When Ge_Sn (5-fold site) in Ba₂Ag₄InSn₃ (#21) (substitution level 1/9) is calculated with HSE06 hybrid DFT, the density of states within about 0.4 eV of the Fermi level is 0.440 states/eV per atom.

When Sc substituting for Pt in PtTe2 (P-3m1) (1 in 9) is calculated with DFT (PBEsol), the density of states within about 0.4 eV of the Fermi level is 0.385 states/eV per atom.

When Cl_O in La₅B₂N₄O₂ (#2) (substitution level 1/4) is calculated with r2SCAN meta-GGA, the density of states within about 0.4 eV of the Fermi level is 0.262 states/eV per atom.

We ran revTPSS on neutral Feᵢ in FeAl₅ (#11) (36 atoms/cell) and found that its density of states within about 0.4 eV of the Fermi level is 0.419 states/eV per atom.

When neutral Zn_Al in Zn₃Al (#139) (32 atoms/cell) is calculated with r2SCAN meta-GGA, the density of states within about 0.4 eV of the Fermi level is 0.284 states/eV per atom.

We ran r2SCAN+SOC on Sr2ZnGeN (P-1) and found that its density of states within about 0.4 eV of the Fermi level is 0.521 states/eV per atom.

We ran HSE06 hybrid DFT on neutral v_Al in Zr₄AlGe₇ (#5) (48 atoms/cell) and found that its density of states within about 0.4 eV of the Fermi level is 0.239 states/eV per atom.

We ran r2SCAN-L on Sc_Zr (site 1 of 2) in Hf₄Zr₃Ti (#31) (substitution level 1/12) and found that its density of states within about 0.4 eV of the Fermi level is 1.019 states/eV per atom.

We ran MS-PBEl on K substituting for Ba (site 2 of 2) in 6H-BaFeO3 (P63/mmc) (1 in 6) and found that its density of states within about 0.4 eV of the Fermi level is 0.169 states/eV per atom, its spin polarisation near the Fermi level is -93.59 %, its net spin moment of the cell is 21 μB and its largest spin moment on one atom is 3.830 μB.

When Sr₂Pd₃AuGa₄ (#115) is calculated with TM, the density of states within about 0.4 eV of the Fermi level is 0.512 states/eV per atom.

We ran vdW-DF-cx on Fe_Ni (16-fold site) in TaNi₅ (#216) (substitution level 1/20) and found that its density of states within about 0.4 eV of the Fermi level is 0.939 states/eV per atom, its spin polarisation near the Fermi level is -19.80 %, its net spin moment of the cell is 3.567 μB and its largest spin moment on one atom is 2.539 μB.

We ran DFT-LDA on Pt₃Cu₄ (#146) and found that its density of states within about 0.4 eV of the Fermi level is 0.699 states/eV per atom.

When NbW₂Mo (#225) is calculated with DFT-LDA, the density of states within about 0.4 eV of the Fermi level is 0.430 states/eV per atom, the shear modulus (Hill average) is 123.9 GPa, the Young's modulus (Hill average) is 325.8 GPa, the elastic constant C11 is 501.0 GPa, the elastic constant C12 is 190.3 GPa and the elastic constant C44 is 106.4 GPa.

We ran r2SCAN+rVV10+SOC on S substituting for Se in In3Se2 (R-3m) (1 in 14) and found that its density of states within about 0.4 eV of the Fermi level is 0.246 states/eV per atom.

We ran OFR2 on Bi_Hf (next to 2 S, 1 Se and 3 Te) in Hf₃S₂SeTe₃ (#8) (substitution level 1/9) and found that its density of states within about 0.4 eV of the Fermi level is 0.204 states/eV per atom.

We ran r2SCAN meta-GGA on VMo (#221) and found that its density of states within about 0.4 eV of the Fermi level is 0.857 states/eV per atom.

When neutral Heᵢ in MgRh₄Al₃ (#123) (32 atoms/cell) is calculated with v2-sregTM, the density of states within about 0.4 eV of the Fermi level is 0.198 states/eV per atom.

We ran GAM on Ni₈PtSi₃ (#1) (dopants on mutually distant sites) and found that its density of states within about 0.4 eV of the Fermi level is 0.708 states/eV per atom.

When Co4Zn4Sn2SiGe (Imm2) is calculated with vdW-DF-cx, the density of states within about 0.4 eV of the Fermi level is 0.596 states/eV per atom.

When a neutral La vacancy (site 1 of 2) in CaLa4Te5 (I4/mmm) (50-atom cell) is calculated with DFT-LDA, the density of states within about 0.4 eV of the Fermi level is 0.442 states/eV per atom.

When Zr_Ti (next to 3 In, 8 Pd and 3 Ti) in Ti₂Pd₃In (#164) (substitution level 1/12) is calculated with r2SCAN+SOC, the density of states within about 0.4 eV of the Fermi level is 0.833 states/eV per atom.

When neutral v_Hf (next to 3 C) in Hf₈Al₂C₃N₃ (#164) (48 atoms/cell) is calculated with MGGAC, the density of states within about 0.4 eV of the Fermi level is 0.270 states/eV per atom.

When P substituting for C (next to 4 Ge) in Ge6Si5C3 (Cm) (1 in 6) is calculated with GFN1-xTB (tight binding), the density of states within about 0.4 eV of the Fermi level is 0.149 states/eV per atom.

When Hf_Cu in B2 PdCu (Hf doping level: 12.5%) is calculated with vdW-DF3-opt1, the density of states within about 0.4 eV of the Fermi level is 0.302 states/eV per atom.